First-principles data

Formula; Symmetry; Case; Theory; Result
Tl3BiTe; P21/m; -; DFT-HSE06; computed band gap 0.00 eV
Zr2N2S; P6_3/mmc; (0001) surface plane; r2SCAN+rVV10; ionization energy 6.77 eV
SrAg4Cd; Cmmm; -; DFT-r2SCAN; volume 22.2 Å³ per atom
Hf2Au; I4/mmm; -; Eliashberg theory (on r2SCAN's linear response, with PBEsol's spin-orbit correction); "Sommerfeld coefficient γ in r2SCAN, with any correction for spin-orbit coupling 2.50 mJ/(mol K²); superconducting temperature by anisotropic Eliashberg theory in r2SCAN, with any correction for spin-orbit coupling 0.0 K; electron-phonon coupling λ in r2SCAN, with any correction for spin-orbit coupling 0.29; superconducting temperature by isotropic Eliashberg theory in r2SCAN, with any correction for spin-orbit coupling 0.0 K; product of λ and the phonons' mean square energy 24.1 meV²; logarithmic mean energy of the phonons that couple in r2SCAN, with any correction for spin-orbit coupling 7.0 meV"